amorphous WO3 with 4.1 OH per nm² (a model of tungsten's native oxide) versus amorphous SiO2 with 4.1 OH per nm², initial uptake of tricarbonyl(trimethylenemethane)ruthenium after the inhibitor butylphosphonic acid (100 Pa; a full layer wherever it stays), precursor at 10 Pa
functional: transition-state theory on optB88-vdW//r2SCAN+rVV10 (no better than guessing on published processes)
remark: r2SCAN+rVV10 missed its lab check on sticking probabilities; first steps on ideal surfaces, not a film's selectivity; one patch of a glass that a learned potential made; the limits are for a further step that takes 1 s or no time; the reference surface relaxed to a lower form; the slab has a lower form; this approach missed its lab check on selectivity; uptake on SiO2 may be too high; uptake on oxidised W is rough
log₁₀ of uptake rate on oxidized W over SiO<sub>2</sub> (lower limit, 150 °C): 10.8
log₁₀ of uptake rate on oxidized W over SiO<sub>2</sub> (lower limit, 250 °C): 6.4
log₁₀ of uptake rate on oxidized W over SiO<sub>2</sub> (lower limit, 350 °C): 3.4
upper bound of the log10 uptake-rate ratio of oxidised W to SiO<sub>2</sub> at 150 °C: 13.7
upper bound of the log10 uptake-rate ratio of oxidised W to SiO<sub>2</sub> at 250 °C: 11.2
upper bound of the log10 uptake-rate ratio of oxidised W to SiO<sub>2</sub> at 350 °C: 9.5